Computed values

formula & system & theory & remark & energy barrier for hopping into an adjacent Pd vacancy [eV] \\
\hline
Ir on Pd's site in amorphous Pd80Si20 & mean over sites & RPBE on r2SCAN geometries & not checked against measurements; a learned potential made the glass; other atoms move most in some hops; some hops don't start from their lowest state; sites were chosen for an easy hop of the host's atom & 0.31 \\
Mo-for-Pd substitution in amorphous Pd$_{80}$Si$_{20}$ & mean of the per-site values & r²SCAN & not checked against measurements; a learned potential made the glass; the electronic state varies in some hops; only 2 sites gave a value; sites were chosen for an easy hop of the host's atom & 0.28 \\